- SbB3P4 (R3m), at 3 GPa: GFN1-xTB (tight binding) average volume per atom 13.6 Å³ per atom